Computed values

r2SCAN meta-GGA gives the ruthenium monoboride (100) surface (Immm, No. 71) (thickness t = 7.2 Å) an average nearest-neighbor distance ⟨d_NN⟩ of 1.975 Å, a film thickness (nucleus to nucleus) of 5.620 Å and a minimum interatomic distance of 1.800 Å.

r²SCAN+D3(BJ) predicts that a sheet of HfTiSe4 (C2/m) (1 layer) has an average nearest-neighbor distance ⟨d_NN⟩ of 2.588 Å, a thickness between the outermost atoms of 3.112 Å, a lattice parameter a of 3.658 Å and a b-axis length of 6.331 Å.

r2SCAN meta-GGA gives the Ag5HfMg4 (110) surface (P4/mmm, No. 123) (thickness t = 9.0 Å) an average nearest-neighbor distance ⟨d_NN⟩ of 2.824 Å, a film thickness (nucleus to nucleus) of 7.139 Å and a minimum interatomic distance of 2.779 Å.

r2SCAN meta-GGA gives the (100) surface of Hf2Au3 (P4/nmm) (7.0 Å film) an average nearest-neighbor distance ⟨d_NN⟩ of 2.766 Å, a film thickness (nucleus to nucleus) of 5.308 Å and a minimum interatomic distance of 2.743 Å.